Calculated properties

At the one-shot HSE06 on r²SCAN+rVV10 orbitals and geometries level, a freestanding (001)-oriented HfO2 thin film 2 cation layers thick, cut from the ferroelectric orthorhombic Pca2_1 phase (polar axis: c, adsorbed H2O: 2 per face, cell area: 26 Å²) (remark: not checked against measurements) shows an energy of the crystal that it was cut from relative to the bulk monoclinic (P21/c) phase of 71.9 meV per cation.